DFT results

A surface Ti atom (bonded to 3 O, and to 2 F of the adsorbate; 1.0 Å above the adsorbate-free surface's top heavy atom) beside reacted SF6 (split into F4S (with no bond to the surface) and 2 × F (on Ti)) on TiN(111), with a full layer of O in the places of the next N, and H on one O in three (coverage 1.08 per nm²) was studied in r2SCAN+rVV10 (remark: an idealized termination; other products may be lower), where its minimum Ti–O bond length equals 1.83 angstrom, its longest Ti–O bond length equals 2.28 angstrom and its distance from surface Ti to the bonded F atom of the adsorbate equals 1.81 angstrom. A surface Ti atom (bonded to 5 O, and to O of the adsorbate; 0.5 Å below the adsorbate-free surface's top heavy atom) beside the adsorbed product of the step MoO2Cl* → MoO2* + Cl* (earlier: MoO2Cl2 dissociates at its bond to Cl) on bare anatase TiO2(101) (coverage 0.86 per nm²) was studied in r2SCAN+rVV10 (remark: the product may have lower forms), where its minimum Ti–O bond length equals 1.80 angstrom, its longest Ti–O bond length equals 2.17 angstrom and its distance from surface Ti to the bonded O atom of the adsorbate equals 1.99 angstrom.